Simulation summary

According to PBE0-D3(BJ)//ωB97X-D3(BJ), the gas-phase dissociative electron attachment e⁻ + SiCl4(PMe3) → SiCl4⁻ + PMe3 (remark: not checked against measurements) has a thermochemical onset at 0 K of -0.45 eV.
According to RPBE//r²SCAN+rVV10, the reaction 2 As (top layer) → As2(g) + a dimer vacancy (desorption of a group V dimer) at the two atoms of one dimer (bare As and bare As) on clean GaAs(001)-β2(2×4), strained by −3.0% in its plane (the dimer is a top one, 2.40 nm² cell) (remark: not checked against measurements; for the first to leave a perfect terrace) has an E_rxn to fully separated products of 2.38 eV.
According to hybrid DFT (HSE06), substitutional C on the Si site (C_Si) in β-silicon nitride (charge -1, spin 1/2, about C1 symmetry, nucleus: Si with 4 N at 1.72 to 1.75 Å, 2.72 Å from the atom with the most spin) (remark: this charge is never the stable one; the isotropic part lacks core polarization) has a ²⁹Si HFC Axx (principal value of smallest magnitude) of -45.5 MHz, a ²⁹Si hyperfine parameter A2 (principal values ordered by magnitude) of -46.0 MHz and a ²⁹Si A-tensor eigenvalue of greatest magnitude of -52.9 MHz.
According to hybrid DFT (HSE06), HfO2 in the polar orthorhombic Pca2_1 structure with Al replacing 12.5% and Si replacing 6.25% of the cations, charge-balanced by vacancies on 3.12% of the O sites (stress-free, one quasi-random Hf26Al4Si2O62 cell) (remark: the polar phase is strongly distorted) has an average clamped static dielectric constant of 23.7, a low-frequency dielectric constant along [100], the long axis, at constant strain of 18.5, a constant-strain static dielectric constant, b-axis component of 24.5 and a static k value along the polar c axis at fixed strain of 28.1.
At the scalar-relativistic r²SCAN level, an isolated pair of neutral Sr and Mo atoms (lowest electronic state found, head-on collision, by centre-of-mass energy) (remark: not checked against measurements) shows a minimum approach distance at an energy of 1 eV of 2.267 Å, a minimum approach distance at an energy of 3 eV of 1.982 Å, a minimum approach distance at an energy of 10 eV of 1.678 Å, a minimum approach distance at an energy of 30 eV of 1.436 Å, a minimum approach distance at an energy of 100 eV of 1.155 Å and a minimum approach distance at an energy of 300 eV of 0.909 Å.
According to transition-state theory on optB88-vdW//r²SCAN+rVV10, MoOF4 adsorbed on TiN(111) covered by a complete O layer continuing the N sublattice, with H on one third of the O atoms (0.93 nm² cell) (remark: not checked against measurements; crowded by its periodic images; the adsorbed molecule is an ion) has an activation energy for molecular desorption from the Arrhenius equation at 250 °C of 1.52 eV, a base-10 logarithm of the rate constant for desorption of the intact molecule in s⁻¹ at 150 °C of -1.0, a base-10 logarithm of the rate constant for desorption of the intact molecule in s⁻¹ at 250 °C of 2.5, a base-10 logarithm of the rate constant for desorption of the intact molecule in s⁻¹ at 350 °C of 4.8 and a base-10 logarithm of the rate constant for desorption of the intact molecule in s⁻¹ at 450 °C of 6.5.
At the DFT (r2SCAN) level, one O atom captured by the Ti monovacancy in orthorhombic titanium disilicide (TiSi2) in Fddd (O next to 2 Si, including the vacancy's formation, O taken from O2 gas, removed Ti referred to the pure element) (remark: not checked against measurements) shows a solution energy E_sol excluding zero-point energy of 1.51 eV and a heat of solution with zero-point correction of 1.53 eV.
According to DFT (r2SCAN), an O atom (bonded to 4 In; 3.03 Å from the defect) at an O vacancy holding one H (charge +1; as H on metal; the missing O was bonded to 3 In; nearest metals In at 2.1 Å, In at 2.3 Å, In at 2.5 Å, In at 3.1 Å and In at 3.2 Å) in non-crystalline In-Zn oxide of metal composition In:Zn = 5:1 (remark: such values missed their lab check; a learned potential made the glass) has a nuclear quadrupole coupling constant C_Q of ¹⁷O of 1.94 MHz and a quadrupolar asymmetry parameter ηQ of 0.89.
According to hybrid DFT (HSE06), the vacancy–C complex (V_Si–C_Si) in α-quartz silica in P3_221 (charge -3, spin 1/2, about C1 symmetry, nucleus: O with 2 Si at 1.59 to 1.64 Å, 4.84 Å from the atom with the most spin) (remark: HSE06, which gave the structure, may spread the hole too far) has an a_iso(¹⁷O) of -14.4 MHz, an anisotropic ¹⁷O hyperfine coupling constant b (A∥ = a + 2b) of -2.54 MHz, an oxygen-17 quadrupole coupling constant (QCC) of -5.48 MHz, an electric field gradient asymmetry parameter of 0.18, a ∫(ρ↑ − ρ↓) dV over the atom's Voronoi cell of 0.014 electrons and a s-orbital spin population in the atom's PAW sphere of 0.002 electrons.
According to PBEsol (partly with r²SCAN force constants) + T-matrix and Boltzmann transport, substitutional H on the O site (H_O) in monoclinic zirconium dioxide (threefold O site, charge +1, no free-carrier scattering, 1e20 defects/cm³) (remark: the same calculation in r2SCAN missed its lab check on dopants that give free carriers; the defect's scattering is probably a little low; the host's anharmonic force constants fit less well than usual) has a mean defect-induced phonon scattering rate at 1.5 THz of 0.58 ns⁻¹, a mean defect-induced phonon scattering rate at 2 THz of 1.9 ns⁻¹, a mean defect-induced phonon scattering rate at 3 THz of 13 ns⁻¹, a mean defect-induced phonon scattering rate at 4 THz of 40 ns⁻¹, a mean defect-induced phonon scattering rate at 6 THz of 52 ns⁻¹ and a mean defect-induced phonon scattering rate at 8 THz of 65 ns⁻¹.
At the rev-vdW-DF2 level, NaCl-type scandium phosphide (remark: not checked against measurements) shows a harmonic Gibbs free energy of formation at 200 °C from solid Sc and black phosphorus of -1.557 eV/atom, a harmonic Gibbs free energy of formation at 300 °C from solid Sc and black phosphorus of -1.551 eV/atom and a harmonic Gibbs free energy of formation at 400 °C from solid Sc and black phosphorus of -1.546 eV/atom.
According to DFT (r2SCAN), Y-substituted wurtzite Al0.67Sc0.33N (16.7% cation-site substitution) ((0001) film at 0% biaxial strain, one quasi-random Al24Sc16Y8N48 cell, single domain) (remark: not checked against measurements) has a stiffness tensor element c11 of 254 GPa, a stiffness tensor element c12 of 145 GPa, a stiffness tensor element c13 of 128 GPa, a stiffness tensor element c33 of 170 GPa and a stiffness tensor element c44 of 94 GPa.
At the r²SCAN+rVV10 level, the (Mg_Al + Hf_Al) pair at the 180° (21-30) DW in wz-AlN (an IDB* with a kink every 2½ cells, whose step moves those kinks, charge 0, defect at (0.333, 0.667, 0) and (-0.333, 0.333, -0.5) of the non-polar parent's cell, one defect per 82 Å² of wall) shows a d_min(Mg) at the lowest-energy domain-wall site of 2.01 Å, a Bader charge of Mg at its most stable site at the domain wall of 1.69 e, a d_min(Hf) at the lowest-energy domain-wall site of 2.00 Å, a Bader charge of Hf at its most stable site at the domain wall of 2.34 e, a distance from Mg to its nearest bonded neighbor in the preferred domain of 2.01 Å and a Bader atomic charge of Mg in the domain where it is most stable of 1.69 e.
At the rev-vdW-DF2//r²SCAN+rVV10 level, CF2 adsorbed on fluorinated bixbyite Y2O3(111), with 3.1 bridging F per nm² (coverage 0.52 per nm², reacted: split into CF (on O and Y) and F (on Y), 1 C-F bond opened) (remark: not checked against measurements; other products may be lower) shows a reactive adsorption energy from the gas (negative if exothermic) of -3.05 eV.
At the ωB97M-V/SMD//B3LYP-D4 level, the intermediate in the aqueous cleavage of the Si-Si bond of SiH2(OH)-SiH2BH3⁻ (a cluster model of boron-doped silicon) by F⁻ (3 further explicit waters, etchant at 1 mol/L, associative path; at this point: adduct) (remark: continuum solvation is poor at so high a charge) shows a WBI(Si–Si_leaving) of 0.96, a central Si atomic charge (IAO) of 0.83 e, an IAO partial charge of the leaving silicon atom of 0.27 e and a new-bond Si–F Wiberg index of 0.26.
According to scalar-relativistic r²SCAN, an isolated system of one neutral boron atom and one neutral oxygen atom (lowest electronic state found, spin-unrestricted) has a ⟨S²⟩ at 0.25 Å of 0.75, a ⟨S²⟩ at 0.3 Å of 0.75, a ⟨S²⟩ at 0.35 Å of 0.75, a ⟨S²⟩ at 0.4 Å of 0.75, a ⟨S²⟩ at 0.45 Å of 0.75 and a ⟨S²⟩ at 0.5 Å of 0.76.